Simulation summary

| formula | theory | remark | ΔE_rxn (species adsorbed separately) [eV] |
|---|---|---|---|
| the reaction C2H4* → 2 CH2* on Mo(321) | r2SCAN+rVV10//rev-vdW-DF2 | not checked against measurements | -0.01 |